Simulation summary

LDA run on wurtzite GaN in which Mg replaces 6.25% of the cations and 2.08% of the N sites are left vacant for charge compensation, unstressed single-domain crystal, disorder represented by a single Ga₄₅Mg₃N₄₇ quasirandom cell (remark: not checked against measurements) finished: piezoelectric stress coefficient e33 = 0.88 C/m2, piezoelectric stress coefficient e31 = -0.50 C/m2, piezoelectric stress coefficient e15 = -0.34 C/m2, e31,f piezoelectric coefficient of a substrate-clamped film = -0.73 C/m2
LDA run on wurtzite GaN with 33.3% Sc on the cation sublattice, (0001) film, εxx = εyy = +1%, single SQS cell (Ga₃₂Sc₁₆N₄₈), single ferroelectric domain (remark: not checked against measurements) finished: piezoelectric stress coefficient e33 = 2.22 C/m2, piezoelectric stress coefficient e31 = -0.55 C/m2, piezoelectric stress coefficient e15 = -0.22 C/m2, e31,f piezoelectric coefficient of a substrate-clamped film = -1.91 C/m2
LDA run on wurtzite Al₀.₆₇Sc₀.₃₃N with 16.7% Ga on the cation sublattice, (0001) film, εxx = εyy = +3%, single SQS cell (Al₂₄Sc₁₆Ga₈N₄₈), single ferroelectric domain (remark: not checked against measurements) finished: piezoelectric stress coefficient e33 = 3.86 C/m2, piezoelectric stress coefficient e31 = -0.75 C/m2, piezoelectric stress coefficient e15 = -0.11 C/m2, e31,f piezoelectric coefficient of a substrate-clamped film = -4.38 C/m2
PBEsol run on wurtzite AlN with Mg on 8.33% of the cation sites and Ti on 8.33% of the cation sites, (0001) film at -3% biaxial strain, one quasi-random Al40Mg4Ti4N48 cell, single domain (remark: not checked against measurements) finished: piezoelectric stress coefficient e33 = 1.24 C/m2, piezoelectric stress coefficient e31 = -0.79 C/m2, piezoelectric stress coefficient e15 = -0.51 C/m2, e31,f piezoelectric coefficient of a substrate-clamped film = -1.19 C/m2
r2SCAN run on wurtzite AlN with Li on 12.5% of the cation sites and Hf on 25% of the cation sites, stress-free, one quasi-random Al30Hf12Li6N48 cell, single domain (remark: not checked against measurements) finished: piezoelectric stress coefficient e33 = 3.28 C/m2, piezoelectric stress coefficient e31 = -0.78 C/m2, piezoelectric stress coefficient e15 = -0.18 C/m2, e31,f piezoelectric coefficient of a substrate-clamped film = -3.21 C/m2
LDA run on polar orthorhombic (Pca21) Hf0.5Zr0.5O2 with Ce on 25% of the cation sites, stress-free, one quasi-random Hf12Zr12Ce8O64 cell, single domain, axis 1 the long one and 3 along the polarization as counted from fluorite (remark: not checked against measurements; the polar phase is strongly distorted; functionals disagree widely) finished: piezoelectric stress coefficient e33 = -0.63 C/m2
HSE06 run on wurtzite Al0.75Sc0.25N with Zn on 2.08% of the cation sites and Zr on 2.08% of the cation sites, stress-free, one quasi-random Al34Sc12ZrZnN48 cell, single domain (remark: not checked against measurements) finished: piezoelectric stress coefficient e33 = 2.25 C/m2, piezoelectric stress coefficient e31 = -0.69 C/m2, piezoelectric stress coefficient e15 = -0.28 C/m2, e31,f piezoelectric coefficient of a substrate-clamped film = -1.89 C/m2
r2SCAN+rVV10 run on GaN (wurtzite), Sr content 25% and Zr content 25% of cation sites, unstressed single-domain crystal, disorder represented by a single Ga₂₄Sr₁₂Zr₁₂N₄₈ quasirandom cell (remark: not checked against measurements) finished: piezoelectric stress coefficient e33 = 1.61 C/m2, piezoelectric stress coefficient e31 = -0.27 C/m2, piezoelectric stress coefficient e15 = -0.35 C/m2, e31,f piezoelectric coefficient of a substrate-clamped film = -1.25 C/m2
PBEsol run on Al-substituted polar orthorhombic HfO₂ with Al on 12.5% of cation sites and 3.12% of the O sites vacant to compensate it, zero stress, single Hf₂₈Al₄O₆₂ SQS, single domain, axis 1 ∥ long axis, axis 3 ∥ P (fluorite reference) (remark: not checked against measurements; a more distorted form of the stress-free polar phase is lower) finished: piezoelectric stress coefficient e33 = -2.36 C/m2, piezoelectric stress coefficient e31 = -2.30 C/m2, piezoelectric stress coefficient e32 = -1.70 C/m2, piezoelectric stress coefficient e15 = -0.23 C/m2, piezoelectric stress coefficient e24 = 0.50 C/m2
r2SCAN run on La-substituted polar orthorhombic HfO₂ with La on 6.25% of cation sites and 1.56% of the O sites vacant to compensate it, (111) film, +2% biaxial strain, Hf₃₀La₂O₆₃ SQS cell, single domain, axis 1 = long axis, axis 3 ∥ P (fluorite reference) (remark: not checked against measurements) finished: piezoelectric stress coefficient e33 = -1.80 C/m2, piezoelectric stress coefficient e31 = -3.77 C/m2, piezoelectric stress coefficient e32 = -2.26 C/m2, piezoelectric stress coefficient e15 = -0.69 C/m2, piezoelectric stress coefficient e24 = 0.52 C/m2
PBEsol run on polar orthorhombic (Pca21) ZrO2 with Se on 6.25% of the anion sites, cell and ions relaxed to zero stress, Zr₃₂O₆₀Se₄ cell, single-domain state, 1 along the long axis, 3 along P measured from the fluorite phase (remark: not checked against measurements) finished: piezoelectric stress coefficient e33 = -2.01 C/m2, piezoelectric stress coefficient e31 = -1.31 C/m2, piezoelectric stress coefficient e32 = -1.19 C/m2, piezoelectric stress coefficient e15 = -0.16 C/m2, piezoelectric stress coefficient e24 = 0.30 C/m2
r2SCAN run on wurtzite ZnO with 33.3% Mg on the cation sublattice, (0001) film, εxx = εyy = -2%, single SQS cell (Zn₃₂Mg₁₆O₄₈), single ferroelectric domain (remark: not checked against measurements) finished: piezoelectric stress coefficient e33 = 1.11 C/m2, piezoelectric stress coefficient e31 = -0.73 C/m2, piezoelectric stress coefficient e15 = -0.56 C/m2, e31,f piezoelectric coefficient of a substrate-clamped film = -1.24 C/m2